## Cs2PtP2 (space group Cmcm), neutral vacant Cs site (14-fold site), simulation box of 30 atoms
PBEsol results
remark: doubtful
total spin moment per cell: 0.272 Bohr magnetons
largest single-site spin moment (m_max): 0.041 Bohr magnetons

## BaVO3Cl (space group Pnma), substitutional F impurity at the O site (2-fold site), 1-in-24 replacement
vdW-DF-C09 results
total spin moment per cell: 1 Bohr magnetons
largest single-site spin moment (m_max): 0.774 Bohr magnetons

## FeTeSe (space group P2/m), substitutional Br impurity at the Se site, 1-in-8 replacement
HSE06 results
total spin moment per cell: 1 Bohr magnetons
largest single-site spin moment (m_max): 0.485 Bohr magnetons

## InAl3As4 (space group P3m1), neutral As vacancy (site 2 of 4), 32-atom cell
PBEsol+D3 results
remark: doubtful: the moment doesn't fit the electron count, so bands are partly filled on this k-mesh
total spin moment per cell: 0.778 Bohr magnetons
largest single-site spin moment (m_max): 0.145 Bohr magnetons

## Ba2WO5 (space group Pnma), substitutional P impurity at the O site (site 3 of 4), 1-in-20 replacement
SOGGA results
remark: doubtful: the moment doesn't fit the electron count, so bands are partly filled on this k-mesh
total spin moment per cell: 0.502 Bohr magnetons
largest single-site spin moment (m_max): 0.155 Bohr magnetons

## RbAgSiF6 (space group P312), neutral interstitial H atom, simulation box of 27 atoms
r2SCAN results
total spin moment per cell: 1 Bohr magnetons
largest single-site spin moment (m_max): 0.274 Bohr magnetons

## fergusonite lutetium niobate, substitutional Ge impurity at the Nb site, 1-in-4 replacement
mTASK results
total spin moment per cell: 1 Bohr magnetons
largest single-site spin moment (m_max): 0.215 Bohr magnetons

## Fr2NaFeCl6 (space group Fm-3m), Ti substituting for Fe, 1 in 4
r2SCAN results
remark: doubtful: the moment doesn't fit the electron count, so bands are partly filled on this k-mesh
total spin moment per cell: 14.51 Bohr magnetons
largest single-site spin moment (m_max): 3.994 Bohr magnetons